DFT results

Compound & Symmetry & Theory & Theoretical density [g/cc] & Energy above the convex hull of competing phases [meV per atom] & Crystal binding energy relative to isolated atoms [eV per atom] & Density of states at the Fermi level [per eV per atom] \\
\hline
monoclinic NaZnBi$_6$ & C2/m & r2SCAN meta-GGA & 8.48 & 18 & 2.12 & 0.12 \\